compound & space group & method & result \\
\hline
Mn2C & Pnnm & r2SCAN meta-GGA & resistivity times mean free path along worst axis 12.0 ×10⁻¹⁶ Ω m²; spin polarisation of current 14 % \\
Hf2PtAl3 intermetallic & No. 194 & r2SCAN meta-GGA & resistivity times mean free path along worst axis 33.8 ×10⁻¹⁶ Ω m² \\
Sr8ZnSn2 intermetallic & No. 12 & r2SCAN meta-GGA & resistivity times mean free path along worst axis 149 ×10⁻¹⁶ Ω m²; spin polarisation of current 39 % \\
strontium iron carbide SrFeC & No. 129 & r²SCAN+rVV10 & resistivity times mean free path along worst axis 247 ×10⁻¹⁶ Ω m² \\